Simulation summary

Compound  Method  Remark  Result
P4/nmm TaMoN(001) on R3m GeTe(11-20)  r2SCAN+rVV10  this method failed a lab check: work of separation  work of separation 1.02 J m⁻²
Pca21 ZrO2(110) on Fm-3m GeTe(110)  r2SCAN+rVV10 with HSE06 band edges  -  band offset VBM(ZrO2) − VBM(GeTe) -4.09 eV; band offset CBM(ZrO2) − CBM(GeTe) 1.12 eV
orthorhombic InBr (110) grown on tetragonal ZrO2 (100)  r2SCAN+rVV10 with HSE06 band edges  -  band offset VBM(InBr) − VBM(ZrO2) 3.10 eV; band offset CBM(InBr) − CBM(ZrO2) -1.29 eV
CoAl (110)/LiF (001)  r2SCAN+rVV10  -  interface spacing 2.35 Å
Sc3Nb on amorphous HfO2  r²SCAN  a learned potential made the glass  metal work function after separation from the dielectric 3.143 eV; W_sep (unrelaxed) 4.008 J m⁻²
P63/mmc AlTi4N3(0001) on R-3m MgAl2Se4(0001)  r2SCAN+rVV10  this method failed a lab check: work of separation  work of separation 1.51 J m⁻²
Rh (001)/InTaO4 (−111)  r2SCAN+rVV10  this method failed a lab check: a work of adhesion's change between two substrates  work of separation 1.56 J m⁻²; W_adh (upper limit 2 × metal surface energy) 1.56 J m⁻²; equilibrium contact angle 120 °
monoclinic La2SiO5 (010) grown on cubic ScPdSb (100)  r2SCAN+rVV10 with HSE06 band edges  -  band offset VBM(La2SiO5) − VBM(ScPdSb) -4.38 eV; band offset CBM(La2SiO5) − CBM(ScPdSb) 1.46 eV